DFT (PBEsol) predicts that tetragonal Li2CaGeSe4 in I-42m, #121 (in the unit cell of Li2PbGeSe4) has a VRH shear modulus G of 14.64 GPa, a Hill-averaged Young's modulus of 38.31 GPa, an elastic stiffness c11 of 63.73 GPa, an elastic stiffness c12 of 14.78 GPa and an elastic stiffness c13 of 27.97 GPa. WC gives hexagonal CoAl5 in P-62m, #189 a theoretical band gap of 0.0 eV. DFT (r2SCAN) predicts that tetragonal PtAlIn in P4/nmm, #129 (under uniaxial strain of +2.25% in the [100] direction) has a c of 6.199 Å, a density ρ of 9.533 g/cc, a mean nearest-neighbour distance of 2.623 Å, a shortest Al–neighbor distance in the first coordination shell of 2.537 Å, a distance from Al to its farthest first-shell neighbor of 2.569 Å and an average transverse strain of -0.789 %. PET-OMat-S (machine-learned potential) predicts that monoclinic CoTi2Si2 in C2/m, #12 (remark: without LO-TO splitting) has an ω_max(Γ) of 456 cm⁻¹.